DFT results

With OFR2, we obtain for Hg4Ag3 in I4/mmm a N(E) within ~0.2 eV of EF of 0.334 states/eV per atom. With PBEsol, we obtain for orthorhombic C2 Cr1 La1 in Amm2, orthorhombic (at 4 gigapascals) (remark: doubtful: the average over energy may be far from the value at the Fermi level itself, and can even change the other way) a N(E) within ~0.2 eV of EF of 0.393 states/eV per atom. With LDA, we obtain for hexagonal Pd1 Se2 Zr6 in P-62m, hexagonal (at 15 gigapascals) a N(E) within ~0.2 eV of EF of 0.562 states/eV per atom. Calculations on trigonal Pt2 S1 Se5 Ti1 in P3m1, trigonal (biaxially strained by +3% in the (0001) plane) with GFN1-xTB (tight binding) (remark: doubtful: it relaxed to a cell whose proportions differ from the given one's by over 8%) yield a N(E) within ~0.2 eV of EF of 1.239 states/eV per atom, an E(ε) − E(0) of 10.31 meV/atom and a mean in-plane stress σ∥ (positive = tensile) of 2.952 GPa. Calculations on hexagonal Ni1 Si1 Zr1 in P-62m, hexagonal with PBEsol yield a N(E) within ~0.2 eV of EF of 0.541 states/eV per atom. With r2SCAN+D3(BJ), we obtain for trigonal C2 Nb3 P2 Sc1 in P3m1, trigonal (under uniaxial strain of -0.5% in the [1-100] direction) a N(E) within ~0.2 eV of EF of 0.222 states/eV per atom. Calculations on UFe2P2 in P4/nmm (+1% biaxial strain in the (001) plane) with PBEsol yield a N(E) within ~0.2 eV of EF of 1.045 states/eV per atom, a spin polarization near the Fermi level of 42.23 %, a largest atomic spin magnetic moment of 0.369 μ_B, an E(ε) − E(0) of 2.845 meV/atom and a mean in-plane stress σ∥ (positive = tensile) of 3.394 GPa. Calculations on orthorhombic Ti3Sn ([100], [010] shear strain component = +1.12%) with HSE06 yield a N(E) within ~0.2 eV of EF of 0.611 states/eV per atom, an E(ε) − E(0) of 0.256 meV/atom and a shearing stress (τ) of 0.423 GPa. Calculations on orthorhombic PdSi (under uniaxial strain of +0.75% in the [010] direction) with r²SCAN yield a N(E) within ~0.2 eV of EF of 0.228 states/eV per atom, an E(ε) − E(0) of 0.286 meV/atom and a uniaxial tensile stress (negative in compression) of 0.827 GPa. Calculations on tetragonal Ge1 Hf2 in I4/mcm, tetragonal (biaxially strained by -1.6% in the (110) plane) with PBEsol yield a N(E) within ~0.2 eV of EF of 0.404 states/eV per atom and a mean in-plane stress σ∥ (positive = tensile) of -4.910 GPa. With HSE06, we obtain for tetragonal Bi3 Co1 La2 Rh4 in P-4m2, tetragonal a N(E) within ~0.2 eV of EF of 0.377 states/eV per atom and a largest atomic spin magnetic moment of 2.161 μ_B. Calculations on rhombohedral La4 Mg3 Sn1 in R-3m, rhombohedral with WC yield a N(E) within ~0.2 eV of EF of 1.012 states/eV per atom. With PBEsol, we obtain for Ti4AlC2N3 in R3m a N(E) within ~0.2 eV of EF of 0.298 states/eV per atom. With r²SCAN, we obtain for Sc2TiO3 in P-3m1 a N(E) within ~0.2 eV of EF of 0.460 states/eV per atom. Calculations on monoclinic ordered Ga0.5In1.5NSb in Pm, monoclinic with WC (remark: doubtful: the average over energy may be far from the value at the Fermi level itself, and can even change the other way) yield a N(E) within ~0.2 eV of EF of 0.289 states/eV per atom. With HSE06, we obtain for trigonal Se6 Ta1 Ti1 Zr1 in P3m1, trigonal (biaxially strained by +3% in the (0001) plane) a N(E) within ~0.2 eV of EF of 0.330 states/eV per atom. With OFR2, we obtain for hexagonal N1 Y2 in P63mc, hexagonal a N(E) within ~0.2 eV of EF of 0.919 states/eV per atom. Calculations on cubic Au1 Pt1 in Pm-3m, cubic with PBEsol yield a N(E) within ~0.2 eV of EF of 0.762 states/eV per atom and a mean Fermi velocity ⟨vF⟩ of 4.476 10⁵ m/s. Calculations on orthorhombic Ge1 Mo1 in Pnma, orthorhombic with HSE06 yield a N(E) within ~0.2 eV of EF of 0.177 states/eV per atom. With HSEsol, we obtain for tetragonal Cr1 Hf8 in I4/mmm, tetragonal a N(E) within ~0.2 eV of EF of 1.076 states/eV per atom. With r²SCAN, we obtain for tetragonal Ca3 La1 Pd4 in P4/mmm, tetragonal a N(E) within ~0.2 eV of EF of 0.329 states/eV per atom, a shear modulus (VRH average) of 24.31 GPa, an E_Hill of 64.38 GPa, a C11 of 106.5 GPa, a C12 of 39.22 GPa and a C13 of 42.77 GPa. Calculations on tetragonal Mo2 Si2 V1 in P4/mbm, tetragonal (biaxially strained by -2.4% in the (001) plane) with LAK yield a N(E) within ~0.2 eV of EF of 0.650 states/eV per atom. With PBEsol, we obtain for tetragonal Ba1 Co2 Si2 in I4/mmm, tetragonal a N(E) within ~0.2 eV of EF of 0.378 states/eV per atom. Calculations on tetragonal Cu3 Mn1 Ni3 in I4mm, tetragonal with PBEsol yield a N(E) within ~0.2 eV of EF of 1.104 states/eV per atom, a spin polarization near the Fermi level of -48.41 % and a largest atomic spin magnetic moment of 2.679 μ_B.